A surface Ga atom (bonded to 3 As, and to As of the adsorbate; 0.5 Å below the adsorbate-free surface's top heavy atom) beside intact adsorbed AsH3 on bare GaAs(110) (coverage 0.74 per nm²) was studied in PBEsol ΔSCF on r2SCAN+rVV10 geometries (remark: its lab check passed, but had no case like this), where its Ga 2p3/2 core-level shift with respect to the substrate line equals 0.17 eV.
A surface Ga atom (bonded to 5 O; 1.7 Å below the adsorbate-free surface's top heavy atom) beside reacted HCl (split into Cl (on Ga) and H (on O)) on beta-Ga2O3 (010) (clean surface) (coverage 0.73 per nm²) was studied in r2SCAN ΔSCF on r2SCAN+rVV10 geometries (remark: its lab check passed, but had no case like this; the surface is metastable, as it has a lower form; other products may be lower), where its Ga 2p3/2 core-level shift with respect to the substrate line equals 0.08 eV, its initial-state contribution to the substrate-referenced gallium 2p3/2 binding-energy shift equals 0.08 eV and its relaxation contribution to the Ga 2p3/2 chemical shift with respect to the substrate peak equals 0.00 eV.